Formula	Space group	Case	Functional	Result
SiZrSnS6	P3m1	-	DFT (PBE)	electronic density of states near the Fermi level (within about 0.2 eV) 0.328 states/eV per atom
PbCd4S4Se	I-4m2	-1.5% biaxial strain in the (100) plane	DFT-LDA	volume per atom 26 Å³ per atom